Computed values

Within optB88-vdW//rev-vdW-DF2, the reaction AlH3(N(CH3)3)* → AlH3* + N(CH3)3* on Al/Ir-terminated IrAl(110) precovered with 9.8 F per nm² (1.02 nm² cell) (remark: the same calculation in rev-vdW-DF2 missed its lab check on clean surfaces' barriers; the layer has a lower arrangement that the search missed; the surface itself rearranges; counts from the reactant's rearranged layer; the search may have missed a lower arrangement of the layer; may include a further rebuilding of the surface; no saddle was found on the path) is found to have an E_max(proposed path) − E(gas-phase reactant) of -3.93 eV.
the decomposition of surface-bound RhCl3 to surface-bound RhCl2 and Cl on Rh(111) with 11.9 coadsorbed Al atoms per nm² (surface cell area 1.01 nm²) was studied in rev-vdW-DF2 (remark: this method missed its lab check on clean surfaces' barriers; the search may have missed a lower arrangement of the layer; no saddle, as the path falls straight to the products; a reactant or product has no intact minimum), where its E_max(proposed path) − E(gas-phase reactant) equals -2.73 eV.
Within r²SCAN+rVV10//rev-vdW-DF2, the reaction O3* → O2* + O* on Ru(0001) precovered with 9.8 O per nm² (1.02 nm² cell) (remark: the same calculation in rev-vdW-DF2 missed its lab check on clean surfaces' barriers; any barrier to entering the layer is left out; no saddle was found on the path) is found to have an E_max(proposed path) − E(gas-phase reactant) of -3.03 eV.
Within optB88-vdW//rev-vdW-DF2, the reaction Al(EtCp)(CH3)2* → Al(CH3)2* + (EtCp)* on Al-terminated NiAl(100) (remark: the same calculation in rev-vdW-DF2 missed its lab check; no saddle, as the path falls straight to the products) is found to have an E_max(proposed path) − E(gas-phase reactant) of -2.78 eV.